Computed values

According to GGA-PBEsol, cubic Ag2LaCu [F-43m] has an electronic DOS in a window of about ±0.2 eV centered on the Fermi energy of 0.607 states/eV per atom and a Fermi-surface average of vF of 4.606 10⁵ m/s.
At the PBEsol+U level, tetragonal ordered GdAs0.2Sb0.8 [I4/mmm] shows an electronic DOS in a window of about ±0.2 eV centered on the Fermi energy of 0.151 states/eV per atom, a spin polarisation in the vicinity of the Fermi level of 9.79 % and a highest spin moment of any atom of 7.070 μ_B.
At the TPSS level, tetragonal RuTi2 [I4/mmm] shows an electronic DOS in a window of about ±0.2 eV centered on the Fermi energy of 1.018 states/eV per atom and a Fermi-surface average of vF of 2.921 10⁵ m/s.
According to GGA-PBEsol, Hf2ZrRh [P4/mmm] (+1.6% uniaxial strain along [110], other dimensions held) has an electronic DOS in a window of about ±0.2 eV centered on the Fermi energy of 0.923 states/eV per atom, a Fermi-surface average of vF of 3.512 10⁵ m/s, a strain energy of 3.213 meV atom⁻¹ and an applied uniaxial stress (σ > 0 for tension) of 3.269 GPa.
According to r²SCAN, cubic ordered Zr0.5Ti0.5Zn2 [F-43m] (+1.5% biaxial strain in the (001) plane) has an electronic DOS in a window of about ±0.2 eV centered on the Fermi energy of 0.385 states/eV per atom, a spin polarisation in the vicinity of the Fermi level of 11.21 %, a highest spin moment of any atom of 1.516 μ_B, a strain energy of 4.868 meV atom⁻¹ and an average in-plane stress (σxx + σyy)/2 (tensile > 0) of 3.231 GPa.
At the BLYP level, trigonal Y2Zn6Mg [P-3m1] shows an electronic DOS in a window of about ±0.2 eV centered on the Fermi energy of 0.711 states/eV per atom.
At the HSE level, Ba2Cd3AgGe4 [C222] (remark: doubtful) shows an electronic DOS in a window of about ±0.2 eV centered on the Fermi energy of 0.171 states/eV per atom.
According to AM05, hexagonal ordered Mo0.75W0.25N [P-6m2] (+1.6% uniaxial strain along [11-20], other dimensions held) has an electronic DOS in a window of about ±0.2 eV centered on the Fermi energy of 0.530 states/eV per atom.
According to rVV10, trigonal Hf2TiS2Se4 [P3m1] (-4.5% biaxial strain in the (0001) plane, other dimensions held) has an electronic DOS in a window of about ±0.2 eV centered on the Fermi energy of 0.208 states/eV per atom, a strain energy of 46.02 meV atom⁻¹ and an average in-plane stress (σxx + σyy)/2 (tensile > 0) of -7.399 GPa.
At the HSE level, trigonal Mo4W5 [P-3m1] (+4.5% shear strain between [1-100] and [0001]) shows an electronic DOS in a window of about ±0.2 eV centered on the Fermi energy of 0.370 states/eV per atom and a σ_shear of 7.765 GPa.
According to HSE, tetragonal MoNb2Ru3 [P4/mmm] has an electronic DOS in a window of about ±0.2 eV centered on the Fermi energy of 0.973 states/eV per atom.
At the vdW-DF-C09 level, orthorhombic MgCdInBi [Pmmm] (-2.4% uniaxial strain along [001]) shows an electronic DOS in a window of about ±0.2 eV centered on the Fermi energy of 0.411 states/eV per atom and a Fermi-surface average of vF of 9.349 10⁵ m/s.
According to HSE12, TiNiPt5 [P4/mmm] has an electronic DOS in a window of about ±0.2 eV centered on the Fermi energy of 0.359 states/eV per atom, a spin polarisation in the vicinity of the Fermi level of -32.90 % and a highest spin moment of any atom of 1.518 μ_B.
At the r²SCAN+rVV10 level, tetragonal Sr2Zn3Al5 [P-4m2] (remark: doubtful) shows an electronic DOS in a window of about ±0.2 eV centered on the Fermi energy of 0.296 states/eV per atom.
At the vdW-DF-cx level, MgPd2Ga [P4/mmm] shows an electronic DOS in a window of about ±0.2 eV centered on the Fermi energy of 0.410 states/eV per atom and a Fermi-surface average of vF of 7.064 10⁵ m/s.
At the GGA-PBEsol level, rhombohedral In3C2 [R-3m] shows an electronic DOS in a window of about ±0.2 eV centered on the Fermi energy of 0.462 states/eV per atom.
According to GGA-PBEsol, HfAgPtPd [Pmmm] has an electronic DOS in a window of about ±0.2 eV centered on the Fermi energy of 0.874 states/eV per atom, a Fermi-surface average of vF of 2.984 10⁵ m/s, an unscreened plasma energy averaged over polarisation directions of 4.137 eV and a direction-averaged ρλ of 10.97 10⁻¹⁶ Ω m².
According to TM, orthorhombic ZrV3C2N2 [Pmmm] has an electronic DOS in a window of about ±0.2 eV centered on the Fermi energy of 0.586 states/eV per atom.
According to mTASK, tetragonal MoIr4Al3 [P4/mmm] has an electronic DOS in a window of about ±0.2 eV centered on the Fermi energy of 0.607 states/eV per atom.
According to GGA-PBEsol, cubic HfV3 [Fm-3m] has an electronic DOS in a window of about ±0.2 eV centered on the Fermi energy of 1.762 states/eV per atom, a Fermi-surface average of vF of 3.466 10⁵ m/s, an unscreened plasma energy averaged over polarisation directions of 6.575 eV and a direction-averaged ρλ of 4.624 10⁻¹⁶ Ω m².
At the r²SCAN level, BaLaAg2Zn2 [P-3m1] shows an electronic DOS in a window of about ±0.2 eV centered on the Fermi energy of 0.702 states/eV per atom, an unscreened plasma energy averaged over polarisation directions of 4.089 eV, an in-plane Drude plasma frequency of 4.717 eV, an intraband plasma energy for polarisation parallel to the c axis of 2.378 eV, a direction-averaged ρλ of 16.88 10⁻¹⁶ Ω m² and a resistivity–mean free path product in the basal plane of 13.00 10⁻¹⁶ Ω m².
According to LDA, trigonal Hf3S3Se2Te [P3m1] has an electronic DOS in a window of about ±0.2 eV centered on the Fermi energy of 0.196 states/eV per atom.
At the GGA-PBEsol level, rhombohedral PdCuO2 [R-3m] shows an electronic DOS in a window of about ±0.2 eV centered on the Fermi energy of 0.801 states/eV per atom, a Fermi-surface average of vF of 3.029 10⁵ m/s, a GH of 47.34 GPa, a Young's modulus (Voigt–Reuss–Hill average) of 130.6 GPa, an elastic constant C11 of 201.3 GPa and an elastic constant C12 of 127.2 GPa.
At the LAK level, tetragonal ZrAgCd2 [P4/mmm] shows an electronic DOS in a window of about ±0.2 eV centered on the Fermi energy of 0.988 states/eV per atom and a Fermi-surface average of vF of 3.671 10⁵ m/s.